Computed values

| formula | case | functional | remark | interaction energy at a separation of 1.2 Å [eV] | interaction energy at a separation of 1.3 Å [eV] | interaction energy at a separation of 1.4 Å [eV] | interaction energy at a separation of 1.5 Å [eV] | interaction energy at a separation of 1.6 Å [eV] | interaction energy at a separation of 1.8 Å [eV] |
|---|---|---|---|---|---|---|---|---|---|
| La–Pb pair (neutral atoms, isolated) | zero of energy at infinitely separated atoms, lowest electronic state obtained | scalar-relativistic r2SCAN | not checked against measurements; r2SCAN's free La atom has a configuration that isn't the lowest in CCSD(T); lacks spin-orbit coupling, which matters here | 165.8 | 112.9 | 77.96 | 54.16 | 37.53 | 17.27 |